Computed values

When O migration by the interstitial mechanism in diamond-cubic Ge (space group Fd-3m) (path: the lowest for long-range travel, charge 0) is calculated with DFT (r2SCAN) (remark: this method missed its lab check), the migration volume ΔVm = ∂Em/∂P is -1.7 Å³, the lowest slope of migration energy vs. tensile biaxial strain in the (001) plane among hop orientations is -32 meV/%, the rate of change of the diffusion barrier with equibiaxial tensile strain in the (001) plane, highest value over orientations is 95 meV/%, the smallest signed change in migration barrier per unit tensile strain over all orientations, uniaxial stress along [110] is -48 meV/% and the maximum strain derivative of the migration barrier over orientations, uniaxial stress along [110] (tensile strain positive) is 87 meV/%.
When silver diffusing interstitially in rhombohedral perovskite LaAlO3 (path: the lowest for long-range travel, charge +1) is calculated with DFT (r2SCAN) (remark: rough, as the host's stress is far from linear; a rival form or path lies close; not checked against measurements), the migration volume ΔVm = ∂Em/∂P is 5.2 Å³, the dE_m/dε for in-plane biaxial strain, (001) plane (ε > 0 in tension) is -34 meV/%, the smallest signed change in migration barrier per unit tensile strain over all orientations, uniaxial stress along [100] is -131 meV/% and the maximum strain derivative of the migration barrier over orientations, uniaxial stress along [100] (tensile strain positive) is 85 meV/%.
When antimony diffusing interstitially in baddeleyite (ZrO2) (path: the lowest for long-range travel within one plane, charge -1) is calculated with DFT (PBEsol) (remark: a rival form or path lies close; not checked against measurements), the migration volume ΔVm = ∂Em/∂P is 0.3 Å³, the dE_m/dε for in-plane biaxial strain, (001) plane (ε > 0 in tension) is -169 meV/% and the dE_m/dε (uniaxial stress ∥ [100], tensile ε > 0) is 52 meV/%.
We ran hybrid DFT (HSE06) on As migration by the interstitial mechanism in BN (space group F-43m) (path: the lowest for long-range travel, charge -1) (remark: a rival form or path lies close; not checked against measurements) and found that its migration volume ΔVm = ∂Em/∂P is 0.2 Å³, its lowest slope of migration energy vs. tensile biaxial strain in the (001) plane among hop orientations is -234 meV/%, its rate of change of the diffusion barrier with equibiaxial tensile strain in the (001) plane, highest value over orientations is 274 meV/%, its smallest signed change in migration barrier per unit tensile strain over all orientations, uniaxial stress along [110] is -169 meV/% and its maximum strain derivative of the migration barrier over orientations, uniaxial stress along [110] (tensile strain positive) is 172 meV/%.
When carbon diffusing interstitially in sinoite (Si2N2O) (path: the lowest for long-range travel, charge 0) is calculated with DFT (PBEsol) (remark: a rival form or path lies close; not checked against measurements), the migration volume ΔVm = ∂Em/∂P is 3.4 Å³, the dE_m/dε for in-plane biaxial strain, (001) plane (ε > 0 in tension) is -61 meV/% and the dE_m/dε (uniaxial stress ∥ [100], tensile ε > 0) is -49 meV/%.
When diffusion of the Cl_O-Va_O complex in quartz-type GeO2 (path: the lowest for long-range travel along one line, charge +3) is calculated with DFT (PBEsol) (remark: the pair may not be bound; a rival form or path lies close; depends on the cell's size; not checked against measurements), the migration volume ΔVm = ∂Em/∂P is -19.8 Å³, the dE_m/dε for in-plane biaxial strain, (001) plane (ε > 0 in tension) is 27 meV/%, the smallest signed change in migration barrier per unit tensile strain over all orientations, uniaxial stress along [100] is -77 meV/% and the maximum strain derivative of the migration barrier over orientations, uniaxial stress along [100] (tensile strain positive) is 73 meV/%.
When calcium diffusing interstitially in CuAu-I ordered InGaAs2 (space group P-4m2) (an ordered alloy, path: the lowest for long-range travel within one plane, charge +2) is calculated with hybrid DFT (HSE06) (remark: a rival form or path lies close; not checked against measurements), the migration volume ΔVm = ∂Em/∂P is 6.9 Å³, the dE_m/dε for in-plane biaxial strain, (001) plane (ε > 0 in tension) is -35 meV/%, the smallest (signed) strain coefficient of the migration barrier over all orientations, uniaxial tension along tetragonal [100] is -61 meV/% and the maximum strain derivative of the migration barrier over orientations, for tensile strain under uniaxial stress along [100] of the tetragonal cell is 27 meV/%.
We ran DFT (PBEsol) on diffusion of the S_P-Va_P complex in InP (path: the lowest for long-range travel, charge +2) (remark: the pair may not be bound; the same calculation in r2SCAN missed its lab check) and found that its migration volume ΔVm = ∂Em/∂P is 6.8 Å³, its lowest slope of migration energy vs. tensile biaxial strain in the (001) plane among hop orientations is -113 meV/%, its rate of change of the diffusion barrier with equibiaxial tensile strain in the (001) plane, highest value over orientations is 136 meV/%, its smallest signed change in migration barrier per unit tensile strain over all orientations, uniaxial stress along [110] is -84 meV/% and its maximum strain derivative of the migration barrier over orientations, uniaxial stress along [110] (tensile strain positive) is 74 meV/%.
We ran DFT (r2SCAN) on chlorine diffusing interstitially in bixbyite Sc2O3 (path: the lowest for long-range travel, charge +1) (remark: a rival form or path lies close; not checked against measurements) and found that its migration volume ΔVm = ∂Em/∂P is -4.3 Å³, its lowest slope of migration energy vs. tensile biaxial strain in the (001) plane among hop orientations is -32 meV/%, its rate of change of the diffusion barrier with equibiaxial tensile strain in the (001) plane, highest value over orientations is 170 meV/%, its smallest signed change in migration barrier per unit tensile strain over all orientations, uniaxial stress along [110] is -126 meV/% and its maximum strain derivative of the migration barrier over orientations, uniaxial stress along [110] (tensile strain positive) is 102 meV/%.
When palladium diffusing interstitially in GaAs (path: the lowest for long-range travel, charge 0) is calculated with DFT (r2SCAN) (remark: a rival form or path lies close; an unconfirmed saddle; this method missed its lab check), the migration volume ΔVm = ∂Em/∂P is -4.7 Å³, the lowest slope of migration energy vs. tensile biaxial strain in the (001) plane among hop orientations is 23 meV/%, the rate of change of the diffusion barrier with equibiaxial tensile strain in the (001) plane, highest value over orientations is 27 meV/%, the smallest signed change in migration barrier per unit tensile strain over all orientations, uniaxial stress along [110] is -1 meV/% and the maximum strain derivative of the migration barrier over orientations, uniaxial stress along [110] (tensile strain positive) is 28 meV/%.
When diffusion of the In_Pt-Va_Pt complex in Pt (path: the lowest for long-range travel) is calculated with DFT (PBEsol) (remark: this method missed its lab check), the migration volume ΔVm = ∂Em/∂P is 2.5 Å³, the lowest slope of migration energy vs. tensile biaxial strain in the (111) plane among hop orientations is -66 meV/%, the rate of change of the diffusion barrier with equibiaxial tensile strain in the (111) plane, highest value over orientations is -4 meV/%, the smallest signed change in migration barrier per unit tensile strain over all orientations, uniaxial stress along [100] is -108 meV/% and the maximum strain derivative of the migration barrier over orientations, uniaxial stress along [100] (tensile strain positive) is 56 meV/%.
We ran DFT (r2SCAN) on diffusion of the Cd_Zn-Va_Zn complex in ZnO (path: the lowest for long-range travel, charge -2) (remark: a rival form or path lies close; not checked against measurements) and found that its migration volume ΔVm = ∂Em/∂P is 0.0 Å³, its dE_m/dε for in-plane biaxial strain, (001) plane (ε > 0 in tension) is 6 meV/%, its smallest signed change in migration barrier per unit tensile strain over all orientations, uniaxial stress along [100] is -10 meV/% and its maximum strain derivative of the migration barrier over orientations, uniaxial stress along [100] (tensile strain positive) is 7 meV/%.